DFT results

Sr2NiRh3Ga4 (P-4m2)
functional: DFT (r2SCAN)
occupation n_3d per Ni atom: 8.9
centre of gravity of the occupied Ni 3d states with respect to the Fermi energy: -1.74 eV
occupation n_4d per Rh atom: 8.5
centre of gravity of the occupied Rh 4d states with respect to the Fermi energy: -2.40 eV
occupation n_4s per Ga atom: 1.3
centre of gravity of the occupied Ga 4s states with respect to the Fermi energy: -6.72 eV

Ti3Pd2Sn3 (P-62m)
functional: DFT (r2SCAN)
occupation n_5p per Sn atom: 2.9
centre of gravity of the occupied Sn 5p states with respect to the Fermi energy: -3.43 eV